Crystal & Space group & Theory & E_mix (ref. GaAs and GaN, both F-43m) [meV/atom] \\
\hline
Ga4AsN3 & P-43m, #215 & PBE+D3 & 264.7 \\